Calculated properties

Crystal; Case; Functional; Nearest-neighbour O_ads–Rh_surf distance [angstrom]
atomic O on Cp-precovered Rh(111) (1.3 Cp/nm²); lateral cell area: 1.57 nm²; rev-vdW-DF2; 1.99